Simulation summary

Formula; Space group; Case; Theory; Result; lab value
Cu2O; Pn-3m; (111) surface, 7.3 Å film; PBEsol+U; electron affinity 4.36 eV; Cu2O (cuprite, Pn-3m): electron affinity = 3.1 eV (300 K, approximate)
As4 Be3 La1 Y1; P-6m2; -; rSCAN; density of electronic states g(E) within roughly 0.4 eV on either side of the Fermi level 0.184 states/eV per atom; -